Simulation summary

Within PET-OMat-S (machine-learned potential), a Ti_W center in WPd3Cu2 (space group P4/mmm) (1 in every 4 substituted) is found to have a substitution energy of -1.30 eV.
A Cu_Ag center in Mg2AgInSe4 (space group Cm) (1 in every 4 substituted) was studied in HSE (remark: doubtful: it includes the strain energy of another functional's geometry), where its substitution energy equals -0.17 eV.